Crystal	Space group	Theory	Lead of parallel spins over the best other order [meV per magnetic atom]
O1 V1	No. 63	r2SCAN	-492